Calculated properties

Q: What does r2SCAN ΔSCF on r2SCAN+rVV10 geometries give for a surface Al atom (bonded to 3 N, and to C of the adsorbate; 1.7 Å below the adsorbate-free surface's top heavy atom; one of 2 alike) beside intact adsorbed AlMe3 on AlN(0001), with three F for every four top Al atoms (coverage 1.00 per nm²) (remark: its lab check passed, but had no case like this; the slab has an unscreened polarization field; a bond of the surface opens)?
A: The final-state contribution to the Al 2p3/2 core-level shift relative to the substrate peak is 0.08 eV.